Computed values

a 5-layer stack of WSe2 in AbA CaC AbA BaB AcA stacking (site order: bottom to top, uppercase = anion) was studied in rev-vdW-DF2 (remark: not checked against measurements), where its in-plane lattice constant held at the single-layer value equals 3.299 Å, its interlayer binding energy per van der Waals gap equals 22.63 meV/Å², its potential step ΔV (upper minus lower vacuum) equals -53.2 mV and its vertical 2D polarization (up is positive) equals -0.471 pC/m.

a 4-layer WS<sub>2</sub> nanosheet with mixed stacking (AbA BcB CbC BaB) (site order: bottom to top, uppercase = anion) was studied in DFT (LDA) (remark: not checked against measurements), where its in-plane lattice constant held at the single-layer value equals 3.131 Å, its potential step ΔV (upper minus lower vacuum) equals -159.3 mV and its vertical 2D polarization (up is positive) equals -1.410 pC/m.

bilayer BN (0° twist, sliding from Ab Bc to Ab Ca) (under a normal load of 2 GPa, stacking sequence read from the bottom, uppercase = anion) was studied in r²SCAN+rVV10 (remark: not checked against measurements), where its in-plane lattice constant held at the single-layer value equals 2.498 Å, its change in the potential step ΔV = V(vacuum above) − V(vacuum below) equals -333.5 mV, its switchable vertical polarization in 2D (half the absolute difference in areal dipole density between the two states) equals 1.476 pC/m, its activation energy for interlayer sliding equals 7.00 meV per unit cell, its area-normalised energy barrier to interlayer sliding equals 1.296 meV/Å² and its τ<sub>max</sub> for interlayer sliding equals 447 MPa.